Simulation summary

| crystal | space group | case | theory | result |
|---|---|---|---|---|
| Zn₂SiO₄ (zinc silicate) | I4̄2d | substitutional Ga on the Zn site, 1 out of 8 | DFT-PBE | lattice constant a 7.160 Å; lattice parameter c 6.528 Å; mean dopant-site bond length (CN = 4) 1.929 Å; relative change in volume per atom 1.137 % |
| SbVN₂Cl₂ | R3m | - | PBE+D3(BJ) | lattice constant a 3.494 Å; lattice parameter c 27.63 Å; D_calc 4.632 g/cm3; average nearest-neighbor distance ⟨d_NN⟩ 2.244 Å; mean interlayer spacing ⟨d⟩ 9.211 Å |
| ZrSi₂ (zirconium disilicide) | Cmcm | substitutional Ge on the Si site (next to 4 Si and 4 Zr), dopant: Ge, 25% | DFT-r2SCAN | lattice constant a 3.720 Å; b lattice parameter 14.96 Å; lattice parameter c 3.694 Å; mean dopant-site bond length (CN = 8) 2.740 Å; relative change in volume per atom 2.241 % |
| SiRu | P4/mmm | substitutional Pd on the Ru site, doped at 1 in 16, biaxially strained by -0.8% in the (001) plane | DFT-PBEsol | lattice constant a 2.886 Å; lattice parameter c 2.947 Å; mean dopant-site bond length (CN = 8) 2.557 Å; relative change in volume per atom 0.736 % |
| GeGaSbTe4 | - | In substituting for Ge in a sheet, 1 in 4 | DFT-PBEsol | lattice constant a 4.115 Å; z_max − z_min of the atomic positions 10.52 Å; mean dopant-site bond length (CN = 3) 2.853 Å; change in the in-plane area per atom 1.298 % |
| Li₂NbBiO₆ | R3 | substitutional Sn on the Bi site, 1 out of 4 | DFT-PBEsol | lattice constant a 5.318 Å; lattice parameter c 14.29 Å; mean dopant-site bond length (CN = 6) 2.090 Å; relative change in volume per atom -1.031 % |
| WMoSe₂Te₂ | P3m1 | substitutional As on the Te site (next to 3 W), 1 out of 8 | rev-vdW-DF2 | lattice constant a 3.411 Å; lattice parameter c 13.39 Å; mean dopant-site bond length (CN = 3) 2.577 Å; relative change in volume per atom -1.884 % |
| GeSb₂SeTe₃ | - | freestanding sheet | DFT-PBE | lattice constant a 4.200 Å; z_max − z_min of the atomic positions 10.87 Å |